Computed values

optB88-vdW//rev-vdW-DF2 run on bond scission of adsorbed CH3CHCH that gives CH2CHCH* and H* on rhodium (100) (remark: the same calculation in rev-vdW-DF2 missed its lab check) finished: activation barrier from the adsorbed reactant = 0.35 eV
HSE06-D3(BJ)//r2SCAN+rVV10 run on α-cristobalite SiO2(101) with 4.9 single silanols per nm², reaction Ge-O-H* + ZnEt2 → Ge-O-ZnEt* + C2H6 (next cycle's ligand exchange; following O-H* + GeCl4 → O-GeCl3* + HCl and then O-GeCl3* + H2O → O-GeCl2(OH)* + HCl and then O-GeCl2(OH)* + H2O → O-GeCl(OH)2* + HCl and then O-GeCl(OH)2* + H2O → O-Ge(OH)3* + HCl; the grafted Ge is bonded to one O of the surface), 1.63 nm² cell finished: calculated gap of the thin slab with its surface states (before the step) = 7.56 eV, highest occupied level of the slab (before the step, relative to vacuum) = -9.00 eV, lowest unoccupied level of the slab (before the step, relative to vacuum) = -1.44 eV, calculated gap of the thin slab with its surface states (at the transition state) = 5.26 eV
DFT-r2SCAN run on BN, N knock-on, hexagonal BN structure, bonded to 3 B, 192-atom cell at 0 K, at r2SCAN+rVV10's lattice, kicked about 3° off [-1010], 3° from pointing at a bonded neighbour, on a line that passes 0.1 Å from the B atom 1.4 Å ahead, one trajectory after a recoil of 88.7 eV (remark: not checked against measurements) finished: potential energy over the perfect crystal's (at the trajectory's highest frame) = 59.92 eV
r2SCAN with HSE06 band edges run on ordered Mg0.125Zn0.875Se in F-43m, Zn-site Re (ReZn), an ordered alloy, on the 4b site with 4 Se neighbours at a mean 2.47 Å (remark: such peaks were too low in GaN) finished: emission peak if radiative (electron capture at charge +2) = 1.66 eV
ωB97M-V//r2SCAN+rVV10 run on bare InP(111)A(2×2) slab, reaction AsH2C(CH3)3(g) → AsHC(CH3)3* + H* (dissociative adsorption; AsHC(CH3)3 goes to the In atom and H to the P atom) at two bonded surface atoms (bare In and bare P), 1.80 nm² cell (remark: r2SCAN+rVV10 missed its lab check on barriers) finished: activation barrier (from the adsorbed state) = 1.27 eV, transition-state energy (relative to the separated reactants) = 0.52 eV, reverse barrier = 1.51 eV
ωB97X-D3(BJ) run on gaseous RuH(GeH3)(CO)3 finished: dipole moment = 2.01 D
DFT-PBEsol run on hydroxylated α-Al2O3(0001) surface with 15.3 bridging OH groups per nm², band of the O-H stretch of OH bonded to two Al (3 modes per cell) at the reacting site after the step O-H* + (O)2MoF4* → (O)3MoF3* + HF (earlier: MoF6 binds at O-H and loses F as HF, then the grafted group loses F as HF to another O-H), 1.4 nm² cell (remark: not checked against measurements; the product may have lower forms) finished: infrared intensity (per cell, field normal to the surface) = 37 km/mol
DFT-HSE06 run on Si, N–S complex (NSi–SSi), net spin 0 μB at charge +1 and 1 μB at charge 0 (remark: depends on the cell's size; such values missed their lab check) finished: relaxation energy (charge +1, from the geometry of charge 0) = 0.02 eV, Huang Rhys factor (charge +1, from the geometry of charge 0) = 0.69, effective phonon energy (charge +1, along the +1/0 configuration coordinate) = 28 meV, relaxation energy (charge 0, from the geometry of charge +1) = 0.02 eV, Huang Rhys factor (charge 0, from the geometry of charge +1) = 0.65, effective phonon energy (charge 0, along the +1/0 configuration coordinate) = 26 meV
HSE06 on r2SCAN geometries run on amorphous-phase Ga2O3, O atom (bonded to 3 Ga; 3.67 Å from the defect) at an O vacancy (charge +2; the missing O was bonded to 3 Ga; nearest metals Ga at 1.9 Å, Ga at 1.9 Å, Ga at 2.0 Å, Ga at 3.1 Å and Ga at 3.2 Å) (remark: such values missed their lab check; a learned potential made the glass) finished: quadrupole coupling C_Q of ¹⁷O = 6.12 MHz
DFT-r2SCAN run on amorphous In-Ga-Zn oxide (In:Ga:Zn = 2:1:1), In atom (bonded to 6 O; 2.69 Å from the defect) at interstitial H (charge -1; as a hydroxyl; nearest metals Zn at 2.6 Å, Ga at 2.7 Å, In at 2.7 Å, In at 2.7 Å and Zn at 3.1 Å) (remark: not checked against measurements; a learned potential made the glass; it may ionize in a larger cell; metals trap two of the electrons, and in HSE06 such forms are almost never as stable as charge +1; without the cell's charged background, about 0.2 eV higher per unit of positive charge; with the core hole its sign may differ) finished: initial-state In 1s binding-energy shift (relative to its element's mean in the defect-free film) = -0.09 eV, initial-state In 1s binding-energy shift (relative to the same atom without the defect) = 0.15 eV
r2SCAN+rVV10 run on clean (-111) surface of HfO2 in the monoclinic phase, band of the Hf-F stretch of F bonded to Hf and Mo (mixed with the Mo-F stretch of F bonded to Hf and Mo; the 2nd highest in wavenumber of 3 such; one mode per cell) at the reacting site after the step MoF6 → MoF5* + F*, 1.3 nm² cell (remark: not checked against measurements; other bonds also changed, which the equation doesn't show; the product may have lower forms) finished: infrared intensity (per cell, field normal to the surface) = 12 km/mol
ωB97M-V/SMD//B3LYP-D4 run on aqueous-phase oxidation of AlCl2(H2O)-SbH2 (a model cluster for AlSb) with Br2 at the Al-Sb bond, 3 further explicit waters, etchant at 1 mol/L, one-step oxidation (remark: this method missed its lab check; no saddle was found, so a constrained structure stands in for it; includes the metal's uptake of water; the metal may hold too few waters) finished: electronic energy of the transition state relative to the separated reactants (Sb-Br forms, Al-Sb breaks and Br-Br breaks) = -60.5 kJ/mol